Within r2SCAN, WBa2N3 (space group P-1) is found to have a m*_DOS (electrons) of 1.1 m_0, an effective density of states in the conduction band at 300 K of 2.9e+19 cm^-3, an energy separation between the two lowest conduction bands of 0.53 eV, a hole effective mass of 8.8 m_0, a hole DOS mass m_dh of 13 m_0 and a N_v at 300 K of 1.2e+21 cm^-3.
Cm2Sb (space group I4/mmm) was studied in r2SCAN+rVV10, where its bandgap calculated with spin–orbit coupling (SOC) equals 0.00 eV.
C5H8BF3N2 (space group P21/m) was studied in r2SCAN+SOC, where its spin splitting of the valence band equals 0.00 meV, its linear spin-splitting coefficient for holes equals 0.00 eV Å, its conduction-band spin splitting equals 0.00 meV and its spin-splitting strength α in the conduction band equals 0.00 eV Å.
Within r2SCAN, K2Ag2NpS4 (space group C2/m) is found to have a largest on-site spin moment (sphere-integrated) of 2.99 μ_B.